Computed values

crystal	case	theory	remark	adsorption energy before reaction (negative if bound) [eV]
α-cristobalite SiO2(101) with 4.9 single silanols per nm²	reaction O-Co(C5H5)* + MeOH → O-Co(OMe)* + CpH (co-reactant's ligand exchange; following O-H* + CoCp2 → O-Co(C5H5)* + CpH; the grafted Co is bonded to one O and one OH of the surface), 1.63 nm² cell	HSE06-D3(BJ)//r²SCAN+rVV10	not checked against measurements; its electronic state is in doubt; the reference surface isn't in its lowest form; the reference surface relaxed to a lower form	-0.56